Calculated properties

DFT (r2SCAN) run on orthorhombic Co3SiN4 (#31) finished: theoretical band-gap energy = 0.0 eV
DFT (r2SCAN) run on Ba6Os2ON6 (R-3) finished: rigidity modulus = 27 GPa, E = 70 GPa
DFT (r2SCAN) run on cubic AlTi6GeN2 (#225) finished: ρ_calc = 4.97 g/cc, energy above the convex hull of competing phases = 155 meV atom⁻¹, cohesive energy (E_coh) = 5.53 eV atom⁻¹, total density of states (TDOS) at E_F = 0.81 per eV per atom
DFT (r2SCAN) run on orthorhombic molybdenum mononitride (#64) finished: magnetic moment per atom = 0.0 μB/atom